Computed values

Hf2TaSnS8 (P3m1) was studied in r²SCAN+D3(BJ), where its lattice parameter a equals 3.572 Å and its lattice parameter c equals 23.59 Å.
Within DFT (LDA), NbVAu10 (C2/m, #12) (remark: not the ground state) is found to have a mean density of states in a window of roughly ±0.4 eV centred on EF of 0.811 states/eV per atom, a spin polarization near the Fermi level of 20.94 % and a largest local spin magnetic moment μ_spin of 2.155 Bohr magnetons.
FrNa2Cu3P2 (R-3m, #166) was studied in BEEF-vdW (remark: doubtful: it includes the strain energy of another functional's geometry), where its heat of formation equals -0.32 eV/atom.
A neutral Ba interstitial in BaCrSeO6 (C2, #5) (27-atom cell) was studied in DFT-PBEsol, where its total spin moment per cell equals 7.999 Bohr magnetons and its largest local spin magnetic moment μ_spin equals 2.402 Bohr magnetons.
Within DFT-PBEsol, InGa2AlO6 (R-3) (remark: without LO-TO splitting) is found to have a highest phonon wavenumber at q = 0 (without LO–TO splitting) of 676 cm-1.
An atomically thin sheet of ordered In0.75Ga0.25Te0.125Se0.875 was studied in DFT-r2SCAN, where its lattice parameter a equals 4.008 Å, its lattice parameter b equals 13.90 Å and its thickness excluding van der Waals radii equals 5.396 Å.
Within PET-MAD-S 1.6+D3(BJ) (machine-learned potential), neutral Ga on the In site in InGa2As3 (Pmm2, #25) (24-atom cell, from the pure elements) is found to have an energy of formation of -0.18 eV.
SnTe3(110) (P4/mmm, #123) (15.7 Å film) was studied in DFT-HSE06 (remark: doubtful), where its E_vac − EF equals 4.65 eV.
Ti2RhS4(001) (C2/m, #12) (10.4 Å film) was studied in DFT (LDA), where its mean density of states in a window of roughly ±0.2 eV centred on EF equals 0.560 states/eV per atom.
The (10-10) surface of InBiO2 (P63/mmc) (11.6 Å film) was studied in DFT-r2SCAN (remark: doubtful), where its mean density of states in a window of roughly ±0.2 eV centred on EF equals 0.108 states/eV per atom.
Within DFT-PBEsol, NaMoIn2F6 (P4/mmm, #123) is found to have a largest local spin magnetic moment μ_spin of 2.483 Bohr magnetons.
Within DFT-HSE06, neutral interstitial B in Pd2Au (I4/mmm, #139) (27-atom cell) is found to have a mean density of states in a window of roughly ±0.4 eV centred on EF of 0.559 states/eV per atom.
Within DFT-r2SCAN, HfAgGe2(101) (P4/nmm, #129) (7.1 Å film) is found to have a surface energy per unit area of 1.50 J/m².
Ba3SrPd2Au (R3m, #160) was studied in PET-OMAD-S (machine-learned potential), where its transverse sound velocity vt of the polycrystalline aggregate equals 1.312 km/s and its elastic-constant Debye temperature TD equals 138.3 K.
dizirconium silicide(100) (I4/mmm, #139) (9.7 Å film) was studied in PET-MAD-S 1.6 (machine-learned potential), where its surface energy per unit area equals 1.86 J/m².
Within DFT-PBEsol, O-site H (site 1 of 4) in GeTi3O8 (P2/m, #10) (6.25% H) (remark: doubtful: the moment doesn't fit the electron count, so bands are partly filled on this k-mesh) is found to have a total spin moment per cell of 0.503 Bohr magnetons and a largest local spin magnetic moment μ_spin of 0.167 Bohr magnetons.
The (010) surface of Cd2ZnSeTe2 (Cmc21) (3.8 Å film) was studied in DFT-HSE06, where its calculated energy band gap equals 2.70 eV.
Within DFT-HSE06, a neutral V vacancy (site 3 of 4) in V15Rh (Pm-3m) (32-atom cell, V-rich) (remark: doubtful: it includes the strain energy of another functional's geometry) is found to have an energy of formation of 2.90 eV.
Within DFT-r2SCAN, ordered In0.6Al0.4P0.6Sb0.4 (Imm2, #44) is found to have an atomic volume of 26.9 A^3/atom.
ScGeSe (P4/nmm) was studied in HISS, where its mean density of states in a window of roughly ±0.4 eV centred on EF equals 0.235 states/eV per atom.
A neutral As vacancy (site 2 of 3) in Al8P2As3Sb3 (Cm) (32-atom cell, from the pure elements) was studied in r²SCAN+rVV10, where its energy of formation equals 4.23 eV.
TiWGe4 (F222, #22) was studied in PBEsol+DMFT, where its largest persistent d-electron local moment in the paramagnet equals 0.082 Bohr magnetons, its largest instantaneous d-shell magnetic moment equals 1.634 Bohr magnetons and its QP mass enhancement equals 1.065.
Within HISS, Ag9Cu(110) (P4/m, #83) (4.5 Å film) (remark: doubtful: it includes the strain energy of another functional's geometry) is found to have a surface energy per unit area of 0.99 J/m².
ordered MgIn0.75Ga0.25(110) (P4/mmm, #123) (4.5 Å film) was studied in DFT-r2SCAN (remark: doubtful), where its E_vac − EF equals 3.83 eV.
Within optB88-vdW, the neutral N vacancy in Nb3N2 (R-3c, #167) (40-atom cell, Nb-rich) (remark: doubtful: it includes the strain energy of another functional's geometry) is found to have an energy of formation of -0.11 eV.
Si-site Mo in zinc silicate-II (1 in 6) was studied in DFT-PBEsol (remark: doubtful: the moment doesn't fit the electron count, so bands are partly filled on this k-mesh), where its total spin moment per cell equals 1.778 Bohr magnetons and its largest local spin magnetic moment μ_spin equals 0.927 Bohr magnetons.
Within DFT-r2SCAN, the (110) surface of Be2SeTe (I-42d) (11.4 Å film) is found to have an ionization potential of 5.86 eV.
Sn-site Pd in tin disulfide (I4_1/amd, #141) (1 in 8) was studied in AM05 (remark: doubtful: it includes the strain energy of another functional's geometry), where its substitutional energy equals 0.34 eV.
Within DFT-r2SCAN, In-site Tl (11-fold site) in Pd2In3 (P-3m1, #164) (1 in 27) is found to have a mean density of states in a window of roughly ±0.4 eV centred on EF of 0.257 states/eV per atom.
Within AM05, Ag-site Cr in silver zinc tin sulfide (I-42m, #121) (25% Cr) (remark: doubtful: the moment doesn't fit the electron count, so bands are partly filled on this k-mesh) is found to have a calculated ε(lowest unoccupied) − ε(highest occupied) of 0.000 eV.
Li2UN2 (P-3m1, #164) was studied in DFT-PBEsol, where its mean density of states in a window of roughly ±0.4 eV centred on EF equals 0.842 states/eV per atom, its spin polarization near the Fermi level equals 50.65 % and its largest local spin magnetic moment μ_spin equals 1.250 Bohr magnetons.
Within MACE-MPA-0 (machine-learned potential), CuZnP2O7 (C2/c, #15) is found to have an atomic volume of 11.5 A^3/atom.